Relaxed structures from a DFT study of interstitial Zn at the Ga core of the 30° Shockley partial in GaP (F-43m)

They can include metastable forms and reference structures, such as a clean host or a free molecule. Learned potentials proposed many of the starting structures, and made any amorphous part.

The defect in the dipole's cell (Ga288P288Zn, charge -2), relaxed in r2SCAN:
577
Lattice="20.6184 -18.908 0.9328 19.5518 18.908 -0.8187 0 0 15.4207" pbc="T T T"
P 12.013 9.029 -0.338
Ga 27.624 9.838 -0.277
P 16.533 5.891 -0.176
P 23.224 5.89 -0.151
Ga 25.44 6.679 -0.203
P 18.738 9.032 -0.156
P 25.412 9.033 -0.203
Ga 14.254 9.815 -0.22
Ga 20.966 9.817 -0.151
P 14.28 12.182 -0.192
Ga 16.595 3.532 -0.116
Ga 18.762 6.672 -0.146
P 20.969 12.176 -0.113
Ga 16.521 12.965 -0.121
Ga 23.193 12.966 -0.139
P 23.213 15.321 -0.061
Ga 14.625 0.383 0.035
P 16.579 15.327 -0.034
Ga 18.819 16.129 -0.011
P 12.471 -0.452 0.116
Ga 25.823 -2.756 0.226
Ga 12.493 -2.817 0.259
P 28.143 -6.71 0.392
Ga 10.322 -6.06 0.434
P 10.347 -3.752 0.443
P 30.404 -3.546 0.41
Ga 30.385 -5.915 0.53
P 8.072 -6.734 0.574
Ga 5.874 -2.783 0.712
Ga 32.659 -2.73 0.806
P 5.922 -0.417 0.912
Ga 3.768 0.407 0.957
P 39.603 -0.409 1.067
Ga 37.415 0.398 1.131
P 4.059 2.761 1.177
P 32.887 -0.364 1.268
Ga 6.343 3.505 1.271
P 6.387 5.878 1.343
Ga 33.169 3.608 1.454
P 33.201 5.955 1.479
Ga 8.641 6.642 1.512
P 10.989 2.68 1.634
P 30.958 2.879 1.604
Ga 28.759 6.73 1.603
P 28.746 9.072 1.626
Ga 10.899 9.827 1.576
P 9.223 -0.62 1.651
Ga 13.213 3.513 1.734
P 13.162 5.879 1.661
P 26.559 5.899 1.714
Ga 15.397 6.669 1.738
P 15.384 9.033 1.719
Ga 24.303 9.821 1.734
P 28.923 -0.412 1.84
P 17.732 2.746 1.833
P 24.405 2.745 1.83
Ga 19.95 3.531 1.841
Ga 26.614 3.538 1.763
P 19.887 5.89 1.788
Ga 22.109 6.675 1.778
P 22.081 9.032 1.772
Ga 17.618 9.817 1.77
P 17.632 12.179 1.807
P 24.3 12.174 1.769
Ga 19.863 12.968 1.825
Ga 24.533 0.386 1.927
P 19.905 15.327 1.906
Ga 22.132 16.131 1.891
P 15.697 -0.408 1.992
P 22.324 -0.406 1.968
Ga 11.323 0.348 1.988
Ga 17.887 0.389 1.968
P 18 -16.139 2.129
Ga 20.228 -15.345 2.1
P 20.234 -3.546 2.103
Ga 15.79 -2.766 2.112
Ga 22.456 -2.764 2.107
P 20.293 -12.983 2.171
Ga 15.865 -12.179 2.223
Ga 22.528 -12.202 2.187
P 15.868 -9.825 2.243
P 22.547 -9.838 2.208
Ga 18.089 -9.044 2.203
P 18.068 -6.687 2.183
P 24.774 -6.699 2.226
Ga 13.624 -5.931 2.242
Ga 20.29 -5.905 2.171
P 13.596 -3.578 2.19
P 26.971 -3.546 2.197
Ga 29.209 -2.739 2.246
Ga 11.431 -9.1 2.349
Ga 24.785 -9.065 2.259
Ga 27.011 -5.911 2.292
Ga 9.215 -2.907 2.321
Ga 30.956 0.633 2.294
P 29.278 -9.882 2.399
P 11.429 -6.769 2.356
P 31.543 -6.708 2.472
Ga 6.966 -5.942 2.521
P 6.98 -3.598 2.588
Ga 33.786 -5.92 2.662
P 33.834 -3.553 2.733
Ga 36.096 -2.78 2.838
Ga 7.234 0.319 2.797
P 2.676 -0.409 2.859
Ga 0.5 0.401 2.917
P 36.337 -0.421 3.049
Ga 34.164 0.406 3.175
P 7.516 2.672 3.183
P 34.258 2.785 3.349
Ga 32.097 6.731 3.427
Ga 9.795 3.421 3.506
Ga 29.886 3.7 3.538
P 9.778 5.82 3.465
P 29.858 6.022 3.534
P 12.02 9.023 3.526
Ga 12.014 6.645 3.57
Ga 25.446 6.686 3.647
P 25.417 9.041 3.649
Ga 14.257 9.82 3.638
Ga 27.632 9.844 3.571
P 14.368 2.737 3.697
P 27.73 2.751 3.68
Ga 16.591 3.529 3.741
P 16.534 5.89 3.679
P 23.229 5.892 3.703
Ga 18.762 6.673 3.709
P 18.741 9.033 3.699
Ga 20.969 9.821 3.704
P 14.279 12.189 3.667
P 20.977 12.18 3.739
Ga 16.52 12.969 3.74
Ga 23.201 12.976 3.711
Ga 27.817 0.363 3.789
P 21.074 2.744 3.78
Ga 23.286 3.532 3.752
P 16.574 15.331 3.83
P 23.24 15.33 3.782
P 19 -0.401 3.908
P 25.615 -0.408 3.887
Ga 14.545 0.381 3.885
Ga 21.204 0.385 3.885
Ga 18.815 16.129 3.853
P 21.325 -16.14 4.021
Ga 23.574 -15.35 4.042
Ga 19.11 -2.759 4.021
P 12.362 -0.426 3.959
Ga 16.912 -15.332 4.078
P 16.966 -12.971 4.138
P 23.641 -12.986 4.116
Ga 19.189 -12.19 4.107
P 19.201 -9.829 4.13
Ga 21.429 -9.05 4.132
P 21.411 -6.689 4.11
Ga 16.95 -5.903 4.112
Ga 23.642 -5.913 4.137
P 23.587 -3.552 4.059
P 16.9 -3.547 4.051
Ga 12.458 -2.784 4.098
Ga 25.816 -2.761 4.088
Ga 25.893 -12.227 4.195
P 25.918 -9.851 4.199
Ga 14.757 -9.044 4.182
P 14.737 -6.693 4.17
P 28.171 -6.678 4.246
P 30.444 -3.46 4.244
P 12.544 -9.838 4.268
Ga 28.161 -9.061 4.3
Ga 10.302 -5.961 4.27
Ga 30.415 -5.852 4.345
P 10.284 -3.628 4.262
P 8.075 -6.72 4.424
Ga 5.909 -2.757 4.555
Ga 32.735 -2.737 4.668
P 6.025 -0.404 4.714
Ga 3.847 0.387 4.765
Ga 31.011 0.633 4.764
P 39.577 -0.41 4.951
Ga 37.384 0.395 5.015
P 4.079 2.751 5.02
P 33.056 -0.413 5.093
Ga 6.37 3.47 5.113
P 6.4 5.859 5.188
Ga 33.186 3.627 5.29
P 33.207 5.971 5.339
P 30.987 2.886 5.423
Ga 8.648 6.639 5.359
Ga 10.894 9.847 5.422
P 9.076 -0.557 5.5
P 10.983 2.675 5.498
P 13.164 5.876 5.52
Ga 28.751 6.754 5.481
P 28.741 9.093 5.491
Ga 13.2 3.507 5.594
Ga 26.606 3.546 5.595
P 19.887 5.89 5.642
P 26.555 5.908 5.568
Ga 15.397 6.669 5.593
Ga 22.109 6.676 5.63
P 15.387 9.033 5.574
P 22.082 9.033 5.625
Ga 17.622 9.817 5.625
Ga 24.302 9.826 5.586
P 24.3 12.178 5.621
P 29.057 -0.35 5.71
P 17.727 2.746 5.689
P 24.399 2.748 5.684
Ga 19.946 3.53 5.696
P 17.64 12.178 5.661
Ga 19.872 12.97 5.677
Ga 22.156 16.135 5.735
P 15.661 -0.401 5.835
P 22.303 -0.406 5.834
Ga 17.861 0.388 5.815
Ga 24.505 0.388 5.799
P 19.924 15.329 5.757
Ga 11.162 0.316 5.863
P 17.998 -16.142 5.989
Ga 20.227 -15.346 5.96
P 20.294 -12.982 6.027
Ga 22.529 -12.198 6.043
P 18.065 -6.683 6.045
Ga 20.287 -5.903 6.03
P 13.566 -3.552 6.038
P 20.229 -3.545 5.965
P 26.995 -3.524 6.048
Ga 15.766 -2.758 5.965
Ga 22.45 -2.763 5.965
Ga 15.871 -12.171 6.08
P 15.869 -9.817 6.104
P 22.552 -9.833 6.063
Ga 24.792 -9.057 6.112
Ga 18.09 -9.039 6.062
P 24.787 -6.689 6.078
Ga 13.609 -5.906 6.095
Ga 27.026 -5.893 6.145
Ga 29.235 -2.687 6.088
Ga 11.418 -9.058 6.2
P 11.405 -6.717 6.196
Ga 9.172 -2.76 6.194
P 29.281 -9.88 6.251
P 31.531 -6.676 6.313
Ga 6.964 -5.928 6.372
P 6.976 -3.592 6.444
Ga 33.781 -5.915 6.523
P 33.825 -3.549 6.615
Ga 36.087 -2.769 6.701
P 2.73 -0.406 6.685
Ga 7.304 0.313 6.72
Ga 0.547 0.398 6.756
P 36.266 -0.404 6.936
Ga 34.061 0.417 7.058
P 7.506 2.687 7.06
P 34.236 2.784 7.197
P 9.778 5.831 7.32
Ga 32.087 6.743 7.281
Ga 9.78 3.434 7.352
Ga 29.882 3.619 7.367
P 29.868 5.971 7.378
Ga 12.012 6.656 7.419
P 12.018 9.038 7.374
Ga 27.624 9.865 7.427
P 27.706 2.778 7.526
P 16.533 5.89 7.535
Ga 25.438 6.693 7.499
P 25.414 9.047 7.502
Ga 14.26 9.82 7.49
P 14.285 12.187 7.519
Ga 27.867 0.422 7.593
P 14.362 2.737 7.554
P 21.068 2.744 7.636
Ga 16.584 3.529 7.597
Ga 23.282 3.535 7.607
P 23.224 5.894 7.558
Ga 18.762 6.673 7.565
P 18.742 9.033 7.555
Ga 20.97 9.821 7.559
P 20.978 12.18 7.596
Ga 16.527 12.968 7.59
Ga 23.203 12.977 7.565
P 23.24 15.332 7.641
P 25.658 -0.394 7.717
Ga 14.517 0.379 7.743
Ga 21.173 0.384 7.744
P 16.59 15.329 7.676
Ga 18.833 16.13 7.701
P 12.334 -0.412 7.815
P 18.964 -0.4 7.766
P 21.34 -16.141 7.87
Ga 23.588 -15.354 7.883
Ga 16.904 -15.345 7.934
P 16.879 -3.541 7.906
P 23.597 -3.546 7.909
Ga 19.093 -2.758 7.877
Ga 25.826 -2.749 7.935
P 16.963 -12.981 7.993
P 23.648 -12.988 7.965
Ga 19.188 -12.196 7.963
Ga 25.9 -12.229 8.034
P 25.92 -9.852 8.048
P 19.204 -9.833 7.984
Ga 21.432 -9.051 7.986
Ga 14.747 -9.035 8.037
P 14.72 -6.681 8.024
P 21.417 -6.689 7.962
Ga 16.937 -5.897 7.968
Ga 23.649 -5.908 7.988
Ga 12.432 -2.764 7.96
P 12.527 -9.814 8.122
P 28.168 -6.678 8.102
Ga 10.289 -5.924 8.127
P 10.256 -3.595 8.116
P 30.423 -3.454 8.105
Ga 28.162 -9.061 8.152
Ga 30.407 -5.845 8.202
P 8.07 -6.706 8.278
Ga 5.91 -2.759 8.408
Ga 32.692 -2.711 8.536
P 6.021 -0.4 8.587
Ga 3.848 0.393 8.621
P 39.621 -0.41 8.792
Ga 37.425 0.394 8.848
P 32.871 -0.364 8.943
P 4.075 2.758 8.875
Ga 6.355 3.508 8.956
P 6.394 5.885 9.043
Ga 33.167 3.611 9.149
P 33.201 5.958 9.184
Ga 8.647 6.646 9.212
P 30.946 2.913 9.297
Ga 28.754 6.755 9.31
P 28.74 9.097 9.334
Ga 10.895 9.85 9.276
P 10.975 2.686 9.351
Ga 13.193 3.512 9.445
P 13.161 5.882 9.372
P 26.554 5.923 9.417
Ga 15.395 6.67 9.448
P 15.386 9.035 9.43
Ga 24.301 9.823 9.443
P 9.079 -0.541 9.51
P 17.719 2.744 9.546
P 24.401 2.751 9.536
Ga 26.602 3.566 9.459
P 19.884 5.887 9.499
Ga 22.106 6.674 9.488
P 22.08 9.031 9.482
Ga 17.621 9.819 9.48
P 17.638 12.181 9.518
P 24.297 12.175 9.478
Ga 19.872 12.972 9.534
P 28.876 -0.386 9.564
Ga 24.521 0.39 9.628
Ga 19.941 3.527 9.553
P 19.926 15.332 9.617
Ga 22.161 16.136 9.594
P 15.617 -0.398 9.711
P 22.314 -0.405 9.67
Ga 11.163 0.335 9.733
Ga 17.831 0.386 9.681
P 18.008 -16.144 9.838
Ga 20.236 -15.349 9.809
P 20.231 -3.546 9.81
Ga 15.749 -2.754 9.826
Ga 22.453 -2.763 9.814
P 20.299 -12.986 9.88
Ga 15.866 -12.177 9.931
Ga 22.534 -12.203 9.894
P 15.868 -9.822 9.949
P 22.552 -9.839 9.917
Ga 18.089 -9.043 9.912
P 18.067 -6.686 9.89
P 24.78 -6.696 9.932
Ga 20.289 -5.904 9.879
P 13.543 -3.542 9.901
P 26.972 -3.538 9.906
Ga 30.93 0.647 9.857
Ga 24.791 -9.062 9.962
Ga 13.597 -5.895 9.956
Ga 27.016 -5.903 10.002
Ga 29.201 -2.706 9.952
P 29.281 -9.875 10.107
Ga 11.408 -9.029 10.061
P 11.382 -6.677 10.068
Ga 9.16 -2.76 10.065
P 31.531 -6.674 10.166
Ga 6.96 -5.937 10.229
P 6.974 -3.602 10.299
Ga 33.783 -5.915 10.369
P 33.834 -3.55 10.449
Ga 36.1 -2.78 10.543
Ga 7.253 0.367 10.545
P 2.759 -0.403 10.562
Ga 0.558 0.395 10.627
P 36.315 -0.42 10.754
Ga 34.123 0.368 10.854
P 7.479 2.72 10.907
P 34.246 2.758 11.036
Ga 32.095 6.739 11.124
Ga 9.761 3.433 11.195
Ga 29.878 3.718 11.239
P 9.773 5.829 11.178
P 29.855 6.037 11.237
P 12.015 9.033 11.228
Ga 12.009 6.651 11.273
Ga 14.254 9.82 11.345
Ga 27.632 9.847 11.287
P 14.349 2.732 11.41
P 27.712 2.794 11.376
P 16.527 5.885 11.391
P 23.228 5.892 11.413
Ga 18.758 6.669 11.421
Ga 25.443 6.692 11.358
P 18.74 9.031 11.41
P 25.416 9.046 11.361
Ga 20.968 9.82 11.414
P 14.274 12.189 11.376
Ga 16.518 12.967 11.448
Ga 23.205 12.974 11.423
Ga 27.764 0.425 11.477
P 21.073 2.743 11.488
Ga 16.578 3.522 11.455
Ga 23.285 3.533 11.461
P 20.978 12.18 11.451
P 16.574 15.33 11.538
P 23.247 15.334 11.503
P 18.992 -0.403 11.602
P 25.592 -0.404 11.589
Ga 14.471 0.376 11.636
Ga 21.198 0.384 11.587
Ga 18.818 16.129 11.557
P 21.338 -16.143 11.728
Ga 23.585 -15.355 11.738
P 16.892 -3.547 11.748
Ga 19.104 -2.76 11.725
P 12.251 -0.416 11.736
Ga 16.904 -15.346 11.779
P 16.964 -12.982 11.842
P 23.646 -12.989 11.823
Ga 19.188 -12.197 11.813
P 19.202 -9.835 11.836
Ga 21.43 -9.053 11.839
P 21.413 -6.692 11.815
Ga 16.947 -5.903 11.815
Ga 23.644 -5.914 11.843
P 23.587 -3.552 11.764
Ga 12.425 -2.765 11.838
Ga 25.814 -2.755 11.797
Ga 25.893 -12.216 11.891
P 25.917 -9.844 11.905
Ga 14.755 -9.041 11.884
P 14.732 -6.689 11.865
P 12.54 -9.826 11.956
Ga 28.162 -9.059 12.009
P 28.17 -6.676 11.957
Ga 10.266 -5.892 12.019
P 10.218 -3.529 12.034
P 30.436 -3.455 11.954
P 8.064 -6.716 12.139
Ga 30.412 -5.848 12.062
Ga 5.927 -2.786 12.266
Ga 30.973 0.673 12.313
Ga 32.715 -2.738 12.383
P 6.105 -0.421 12.452
Ga 3.9 0.393 12.502
P 39.587 -0.409 12.644
Ga 37.387 0.397 12.711
P 4.079 2.759 12.734
P 32.993 -0.408 12.814
Ga 6.343 3.532 12.812
P 6.388 5.898 12.9
Ga 33.183 3.609 12.981
P 33.207 5.956 13.031
P 30.977 2.881 13.116
Ga 8.644 6.648 13.068
Ga 10.892 9.847 13.129
P 10.936 2.661 13.218
P 13.148 5.863 13.23
Ga 28.754 6.743 13.196
P 28.743 9.083 13.202
Ga 13.184 3.489 13.305
Ga 26.601 3.554 13.308
P 26.553 5.912 13.28
Ga 15.387 6.659 13.303
Ga 22.108 6.672 13.342
P 15.38 9.027 13.283
P 22.079 9.029 13.337
Ga 17.616 9.812 13.335
Ga 24.3 9.815 13.301
P 24.29 12.167 13.34
P 29.033 -0.345 13.384
P 17.73 2.744 13.397
P 24.398 2.748 13.395
Ga 19.949 3.529 13.407
P 19.886 5.887 13.353
P 17.635 12.175 13.37
Ga 19.868 12.968 13.387
Ga 22.147 16.134 13.448
P 15.685 -0.411 13.529
P 22.303 -0.409 13.537
Ga 17.88 0.387 13.515
Ga 24.501 0.388 13.508
P 19.917 15.329 13.467
P 17.995 -16.141 13.694
Ga 20.228 -15.349 13.664
P 20.293 -12.985 13.735
Ga 22.529 -12.202 13.749
P 18.067 -6.688 13.745
Ga 20.289 -5.907 13.735
P 13.58 -3.572 13.736
P 20.231 -3.548 13.666
Ga 15.778 -2.767 13.671
Ga 22.452 -2.766 13.671
Ga 11.168 0.34 13.729
Ga 15.869 -12.178 13.782
P 15.869 -9.824 13.803
P 22.55 -9.837 13.772
Ga 24.789 -9.061 13.822
Ga 18.09 -9.045 13.766
P 24.781 -6.693 13.788
Ga 13.618 -5.925 13.801
P 26.986 -3.528 13.757
Ga 29.241 -2.718 13.817
Ga 11.423 -9.079 13.897
P 11.413 -6.74 13.887
Ga 27.019 -5.9 13.857
P 29.278 -9.877 13.963
P 31.521 -6.684 14.032
Ga 6.956 -5.962 14.093
Ga 9.165 -2.89 14.074
Ga 33.772 -5.921 14.234
P 6.95 -3.621 14.181
P 33.818 -3.555 14.319
Ga 36.081 -2.775 14.409
P 2.735 -0.404 14.397
Ga 0.542 0.398 14.458
Ga 7.066 0.385 14.468
P 36.27 -0.408 14.633
Zn 31.14 -0.821 14.822
P 9.159 -0.606 14.788
Ga 34.08 0.428 14.774
P 7.457 2.723 14.759
P 34.23 2.794 14.907
P 9.765 5.831 15.035
Ga 32.094 6.715 14.981
Ga 9.757 3.44 15.072
Ga 29.89 3.587 15.088
P 29.874 5.944 15.089
Ga 12.007 6.649 15.131
P 27.705 2.77 15.234
Ga 27.864 0.416 15.306
P 14.374 2.732 15.261
P 21.074 2.742 15.346
Ga 23.287 3.532 15.32
P 25.657 -0.4 15.427
P 18.989 -0.404 15.466
Ga 21.193 0.383 15.453
P 21.331 -16.143 15.581
Ga 23.577 -15.355 15.598
Ga 16.902 -15.341 15.641
P 16.898 -3.552 15.607
P 23.593 -3.549 15.62
Ga 19.108 -2.761 15.582
P 16.96 -12.978 15.7
P 23.638 -12.993 15.678
Ga 19.186 -12.195 15.671
P 19.201 -9.833 15.692
Ga 14.753 -9.054 15.741
Ga 21.43 -9.052 15.696
P 14.734 -6.701 15.725
P 21.414 -6.69 15.671
Ga 16.948 -5.908 15.672
Ga 23.646 -5.912 15.699
Ga 25.886 -12.23 15.756
P 25.905 -9.861 15.765
P 12.537 -9.846 15.815
Ga 28.146 -9.081 15.865
